Calculated properties

hexagonal Ti5Cr [P-62m] / SevenNet-0 (machine-learned potential) (remark: doubtful: it relaxed to a cell whose proportions differ from the given one's by over 8%) / elastic modulus C44: 23.06 GPa / ω_max(Γ) of the simulation cell: 199.2 cm⁻¹ / ν_VRH: 0.423 / v_L (polycrystal): 5.540 km s⁻¹ / v_t (polycrystal): 2.021 km s⁻¹ / θ_D^el: 269.3 K
tetragonal ZrTaV2Ge2 [P4mm] / PET-OMat-S (machine-learned potential) / elastic modulus C44: 94.80 GPa / ω_max(Γ) of the simulation cell: 306.4 cm⁻¹ / ν_VRH: 0.358
Fe2Pt3Co [P4/mmm] / EAM (force field) / elastic modulus C44: 91.27 GPa / ω_max(Γ) of the simulation cell: 239.2 cm⁻¹ / ν_VRH: 0.375 / v_L (polycrystal): 4.291 km s⁻¹ / v_t (polycrystal): 1.921 km s⁻¹ / θ_D^el: 275.5 K
tetragonal Pd2AuZn [P4/mmm] / PET-MAD-S 1.6 (machine-learned potential) / elastic modulus C44: 87.63 GPa / ν_VRH: 0.329 / v_L (polycrystal): 4.055 km s⁻¹ / v_t (polycrystal): 2.045 km s⁻¹ / θ_D^el: 275.7 K
Cs2Al2BiAsH2 [P3m1], 1 + 1 superlattice / PBEsol / elastic modulus C44: 17.28 GPa / ν_VRH: 0.268 / v_L (polycrystal): 3.249 km s⁻¹ / v_t (polycrystal): 1.829 km s⁻¹ / θ_D^el: 202.6 K
NiAuCuIn [P42/mmc] / MACE-MPA-0 (machine-learned potential) / elastic modulus C44: 71.85 GPa / ν_VRH: 0.401 / v_L (polycrystal): 3.784 km s⁻¹ / v_t (polycrystal): 1.542 km s⁻¹ / θ_D^el: 209.4 K
NbAu4Ag [P4/mmm] / PET-MAD-S 1.6 (machine-learned potential) / elastic modulus C44: 39.30 GPa / ν_VRH: 0.376 / v_L (polycrystal): 3.353 km s⁻¹ / v_t (polycrystal): 1.495 km s⁻¹ / θ_D^el: 192.5 K
La2AuZnGe2 [P-6m2] / PET-MAD-S 1.6 (machine-learned potential) / elastic modulus C44: 39.29 GPa / ω_max(Γ) of the simulation cell: 205.4 cm⁻¹ / ν_VRH: 0.257 / v_L (polycrystal): 3.922 km s⁻¹ / v_t (polycrystal): 2.244 km s⁻¹ / θ_D^el: 258.6 K
tetragonal Mg2TaPt3 [P4/mmm] / PET-MAD-S 1.6 (machine-learned potential) / elastic modulus C44: 86.46 GPa / ν_VRH: 0.275 / v_L (polycrystal): 3.957 km s⁻¹ / v_t (polycrystal): 2.204 km s⁻¹ / θ_D^el: 291.4 K